First-principles data

RPBE ΔSCF on r²SCAN+rVV10 geometries gives a surface Pd atom (bonded to H and 9 Pd; level with the adsorbate-free surface's top heavy atom; one of 6 alike) beside reacted trisilylamine (split into H6NSi3 (on Pd) and 3 × H (on Pd)) on bare (111)-oriented palladium surface (coverage 0.95 per nm²) (remark: its lab check passed, but had no case like this; other products may be lower) a core-level Pd 3d5/2 binding energy (from the Fermi level, calibrated to one measured line) of 335.05 eV and a core-level Pd 3d5/2 binding-energy shift (relative to the substrate's own line) of -0.04 eV.